Simulation summary

Calculations on Rb4P2Se6·4H2O (space group Pnnm) with r2SCAN shifted to the HSE06 gap yield a refractive index at long wavelengths of 2.01, an electronic permittivity of 4.02, a refractive index at 589 nm of 2.10, a birefringence at long wavelengths of 0.140, a birefringence at 589 nm of 0.177 and an onset of direct absorption at 1 per μm of 3.23 eV.

Calculations on CrInTe₄ (space group C2/m, monoclinic) with r2SCAN+rVV10 yield a mean Bader charge (In) of 0.74 e, a mean Bader charge (Cr) of 0.96 e and a mean Bader charge (Te) of -0.43 e.

Calculations on MnSrSb₂ (space group P4/nmm, tetragonal) with r2SCAN+rVV10 yield a reflectance (450 nm) of 34 %, a reflectance (550 nm) of 32 %, a reflectance (633 nm) of 35 % and a reflectance (650 nm) of 37 %.

Calculations on IrNiZrSc (space group F-43m, cubic) with DFT-r2SCAN yield a calculated band gap with spin-orbit coupling of 0.00 eV.

Calculations on MgFeGe2O6 (space group P21/c) with r2SCAN+U yield a formation energy of -2.09 eV per atom.

Calculations on ZnHgK₂F₆ (space group Fm-3m, cubic) with DFT-HSE06 yield a calculated least direct gap of 3.72 eV, a calculated band gap with spin-orbit coupling of 3.65 eV and a calculated least direct gap with spin-orbit coupling of 3.65 eV.

Calculations on ZnMg₅ (space group P4/mmm, tetragonal) with DFT-r2SCAN yield a unscreened plasma energy of free electrons of 8.13 eV, a least unscreened plasma energy over polarisations of 8.06 eV, a lowest plasmon of 11.13 eV, a plasmonic quality −ε1/ε2 at 633 nm of 3.6, a sunlight absorbed by an opaque piece of 10 % and a daylight through a 10 nm film of 23 %.

With DFT-r2SCAN, we obtain for Fe₆Si (space group R-3m, rhombohedral) a states at the Fermi level per eV per atom of its element (Fe 3d) of 0.63 and a states at the Fermi level per eV per atom of its element (Si 3p) of 0.23.

With DFT-r2SCAN, we obtain for MoPt2-type CrNi2 (space group Immm) a shear modulus of 104 GPa, a Young's modulus of 262 GPa, a Poisson ratio of 0.26, a density of 8.44 g/cm³, a hydrostatic bulk modulus of 182 GPa and a universal anisotropy index of 1.2.

Calculations on C14H10ClNO6 (space group P-1) with r2SCAN+rVV10 yield a formation energy of -0.42 eV per atom.

With r2SCAN shifted to the HSE06 gap, we obtain for ZrSr₇Si₆O₂₁ (space group R-3, rhombohedral) a refractive index at long wavelengths of 1.67, an electronic permittivity of 2.80, a refractive index at 589 nm of 1.69, a birefringence at long wavelengths of 0.001, a birefringence at 589 nm of 0.000 and a Abbe number of 59.

Calculations on Bi₃LiO₄I₂ (space group Amm2, orthorhombic) with r2SCAN shifted to the HSE06 gap with spin–orbit coupling yield a calculated onset above band gap of 0.34 eV, an onset of direct absorption at 10 per μm of 2.98 eV, a direct absorption at 589 nm of 0.00 per μm and an efficiency of an ideal solar cell 0.5 μm thick by direct absorption of 13.3 %.

Calculations on GaCo₂Sc (space group P4/mmm, tetragonal) with DFT-r2SCAN (remark: With all its spins parallel, the crystal lies 42 meV per spin above this order in r2SCAN, which is far less than in the model. So its spins don't follow the model, and none of these values can be relied on) yield a mean spins with what they induce (Co) of 0.76 μB.

With r2SCAN+rVV10, we obtain for Hg₂Tl₃Cl₇ (space group I4/mmm, tetragonal) a volume of 29.2 Å³ per atom.

Calculations on Pu₂PdK₃O₉ (space group P-3m1, trigonal) with DFT-r2SCAN yield a magnetisation of 0.28 T and a spin polarisation at Fermi level of 100 %.

Calculations on Fe₂YB₂C (space group I4/mmm, tetragonal) with DFT-r2SCAN yield a resistivity times mean free path along worst axis of 67.8 ×10⁻¹⁶ Ω m².

Calculations on Co₂K₃F₇ (space group C2, monoclinic) with r2SCAN+U yield a hole mass (along b) of 17 m_e and a hole mass (along c) of 18 m_e.

Calculations on HfMnNaS₃ (space group P2₁/m, monoclinic) with DFT-r2SCAN yield a nearest neighbours (Mn–S) of 2.31 Å, a nearest neighbours (Hf–S) of 2.55 Å and a nearest neighbours (Na–S) of 2.87 Å.

Calculations on CoZr₄Si (space group P4/mcc, tetragonal) with DFT-r2SCAN yield an absorption of a small sphere in water (400 to 700 nm) of 14 μm²/μm³ and an absorption of a small sphere in water (700 to 1350 nm) of 4.9 μm²/μm³.

Calculations on thallium manganese trichloride (space group Pnma, orthorhombic) with DFT-HSE06 yield a calculated band gap of 5.24 eV.

With DFT-r2SCAN, we obtain for PtPd₃As₈ (space group R-3, rhombohedral) an elastic constant (C11) of 223 GPa, an elastic constant (C12) of 74.7 GPa, an elastic constant (C13) of 90.6 GPa, an elastic constant (C33) of 207 GPa, an elastic constant (C44) of 90.5 GPa and an elastic constant (C14) of 24.2 GPa.

With DFT-HSE06, we obtain for Zn₂Ba₂As₂O (space group C2/m, monoclinic) a calculated band gap of 1.48 eV.

Calculations on Eu₂Cs₃I₂Br₅ (space group I4/mmm, tetragonal) with r2SCAN+rVV10 yield an electron mass (in the ab plane) of 0.40 m_e.

Calculations on K6WP4 (space group P63mc) with r2SCAN+rVV10 yield a distance to the next valence band of 0.00 eV.

Calculations on Tm₂PmCs₃S₆ (space group C2/m, monoclinic) with r2SCAN+rVV10 yield a nearest neighbours (Tm–S) of 2.73 Å, a nearest neighbours (Pm–S) of 2.82 Å and a nearest neighbours (Cs–S) of 3.41 Å.

With r2SCAN+rVV10, we obtain for C5H3NI2 (space group Fmm2) an energy above hull of 356 meV/atom, a cohesive energy of 4.70 eV/atom, a density of 3.16 g/cm³ and a formation energy with spin-orbit coupling of 0.149 eV/atom.

Calculations on BiTl₂RbF₆ (space group P2₁/c, monoclinic) with DFT-r2SCAN yield an electrons per atom (filled shells, Bi 6s) of 1.8, a band centre from the valence band top (filled shells, Bi 6s) of -7.36 eV, an electrons per atom (filled shells, Bi 6p) of 1.0, a band centre from the valence band top (filled shells, Bi 6p) of -4.02 eV, an electrons per atom (filled shells, F 2p) of 5.7 and a band centre from the valence band top (filled shells, F 2p) of -2.79 eV.

With r2SCAN+rVV10 shifted to the HSE06 gap, we obtain for K2SnBr4 (space group P21212) an onset of direct absorption at 1 per μm of 3.56 eV, a calculated onset above band gap of 0.53 eV, an onset of direct absorption at 10 per μm of 4.21 eV, a direct absorption at 589 nm of 0.00 per μm and an efficiency of an ideal solar cell 0.5 μm thick by direct absorption of 0.9 %.

With r2SCAN with spin–orbit coupling, we obtain for K₂RbBN₂ (space group I4/mmm, tetragonal) a valence spin splitting of 0.00 meV, a valence spin splitting coefficient α of 0.00 eV Å, a conduction spin splitting of 0.00 meV and a conduction spin splitting coefficient α of 0.00 eV Å.

Calculations on Ir₃Y₂Si₅ (space group Ibam, orthorhombic) with DFT-r2SCAN yield a unscreened plasma energy of free electrons of 2.56 eV, a least unscreened plasma energy over polarisations of 2.31 eV, a lowest plasmon of 19.28 eV, a sunlight absorbed by an opaque piece of 51 %, a daylight through a 10 nm film of 37 % and a width of hyperbolic range of 0.00 eV.

With r2SCAN+U shifted to the HSE06 gap, we obtain for Mn₂Cu₂O₇ (space group Fdd2, orthorhombic) a refractive index at 589 nm (along a) of 2.86, a refractive index at 589 nm (along b) of 3.06 and a refractive index at 589 nm (along c) of 2.99.

Calculations on BiCsGeI₆ (space group P312, trigonal) with r2SCAN+rVV10 yield an electron density of states mass of 1.6 m_e, an effective density of conduction states at 300 K of 5.1e+19 per cm³, a distance to the next conduction band of 0.08 eV, a hole mass of 18 m_e, a hole density of states mass of 19 m_e and an effective density of valence states at 300 K of 2.1e+21 per cm³.